1. monoclinic HfO2, N-on-O substitution (N_O), charge +2, spin 1/2, on the O site with 3 Hf at a mean 2.08 Å, about C1 symmetry, nucleus: Hf with 7 O at 2.03 to 2.26 Å, 3.09 Å from the atom with the most spin: HSE06 (remark: the isotropic part lacks core polarization) hafnium-177 hyperfine interaction tensor eigenvalue closest to zero 21.8 MHz, hafnium-177 hyperfine interaction tensor eigenvalue with the middle absolute value 22.2 MHz, ¹⁷⁷Hf HFC principal value A_ii (greatest in magnitude) 29.8 MHz
2. HfO4Zr in Pc, vacancy–N defect pair (V_O–N_O), polar orthorhombic phase, Hf and Zr in alternate (001) planes, charge 0, spin 1/2, on the O site with 1 Hf and 2 Zr at a mean 2.11 Å and the O site with 2 Hf and 2 Zr at a mean 2.19 Å, about C1 symmetry, nucleus: Hf with 6 O at 2.06 to 2.27 Å and 1 N at 2.15 Å, 6.1 Å from the atom with the most spin: HSE06 (remark: the isotropic part lacks core polarization) hafnium-177 hyperfine interaction tensor eigenvalue closest to zero 23.8 MHz, hafnium-177 hyperfine interaction tensor eigenvalue with the middle absolute value 24.7 MHz, ¹⁷⁷Hf HFC principal value A_ii (greatest in magnitude) 26.9 MHz